DFT results

According to DFT (r2SCAN), the (001) surface of Sc8Ta (space group I4/mmm) (9.0 Å film) has a work function of 3.2 eV.
According to DFT (PBEsol), the (101) face of Zr5Fe4Rh (space group P4/mmm, no. 123) (slab thickness = 12.4 Å) has a mean distance to the closest neighbouring atom of 2.634 Å, a height difference between the highest and lowest nuclei in the film of 11.59 Å and a minimum interatomic distance of 2.524 Å.